First-principles data

K$_4$Pb$_2$Bi$_3$Sb in Cm, No. 8 was studied in r2SCAN, where its average bond length from Sb to its 2 closest atoms equals 2.942 Å and its average bond length from Bi to its 2 closest atoms equals 3.014 Å.